formula; case; theory; remark; solute-to-nearest-Cu distance for the Be solute [angstrom]; solute-to-nearest-Ru distance for the Be solute [angstrom]; atoms-in-molecules (AIM) charge of the Be solute atom [e]; Voronoi volume of the Be solute [Å³]
Be-segregated Cu(111)/Ru(0001) coincidence interface; most stable site, one solute atom per 0.72 nm², matched at 13:12 surface cells, rotated by 16.1°, Ru strained by -2.7% and -2.7%; r2SCAN; an idealized interface, with no sites tried inside the Ru; 2.33; 2.43; 1.38; 11.6